DFT results

Compound & Symmetry & Case & Method & Remark & Result \\
\hline
LaDyTi2O5S2 & I4mm & - & r²SCANh & - & density 5.31 g/cm³ \\
A15 Ta$_{3}$Sb & - & spin-orbit: if heavy & the Boltzmann equation for a metal (r²SCAN, scaled by Ziman's formula, with PBEsol's spin-orbit correction) & - & phonon-limited resistivity at 77 K by Ziman's formula in r2SCAN, with any correction for spin-orbit coupling 17.23 μΩ cm \\
FeAsO4 & Pbcn & temperature: 300 & Boltzmann equation in r²SCAN+U & without scattering by spins & mean lattice thermal conductivity in r2SCAN+U at 300 K 12.0 W/(m K); lattice thermal conductivity in its worst direction at 300 K by the Boltzmann equation in r2SCAN+U 11.01 W/(m K); ratio of the best direction's lattice thermal conductivity to the worst's at 300 K by the Boltzmann equation in r2SCAN+U 1.24 \\
CsK$_{3}$O & P-3m1 & - & r2SCAN & - & density 1.83 g/cm³; energy above competing phases 53 meV/atom; cohesive energy 1.87 eV/atom; states at Fermi level 0.57 per eV per atom \\
CuBe$_{2}$BS$_{4}$ & P-42m & - & HSE06 & - & calculated least direct gap 2.84 eV \\
Ba2Nd7P6 & R-3m & - & r²SCAN+rVV10 & 4f moments left out & largest atomic moment 0.23 μB; magnetisation 0.00 T; size of the spin polarisation at Fermi level 0.00 %; lead of parallel spins over the best other order -10 meV per magnetic atom \\
Tc$_{2}$Os$_{3}$C & P-3m1 & - & time-dependent r²SCAN & - & main peak of electron energy loss by TDDFT 30.6 eV \\
Te3Se3 & R-3 & (10-11) surface & r²SCAN+rVV10 & - & surface energy 0.24 J/m2 \\
ScSiSe$_{3}$ & R-3 & - & r²SCAN+rVV10 & - & density 4.24 g/cm³; energy above competing phases -1 meV/atom; cohesive energy 4.64 eV/atom \\
Cu2MgO4 & P2/c & - & r2SCAN & - & calculated least direct gap 0.39 eV \\
Hg2VO3 & P-1 & - & DD-r²SCANH with spin-orbit coupling & - & excess of the least direct gap over the band gap by DD-r2SCANH 0.72 eV \\
Sn3Ge5Si2O20 & Cmm2 & - & HSE06 & - & calculated band gap 3.62 eV \\